We ran PBE on CdHgTe2 [Cm, monoclinic] (ordered, space group Cm, 39% unlike pairs) (remark: doubtful: it includes the strain energy of another functional's geometry) and found that its ΔHf is -0.3 eV atom⁻¹.
Measurements on GaPO4 (P3121) find a formation enthalpy of -1413 kJ/mol (trigonal). We ran SevenNet-0 (machine-learned potential) on berlinite-type GaPO4 and found that its ΔHf is -2.2 eV atom⁻¹.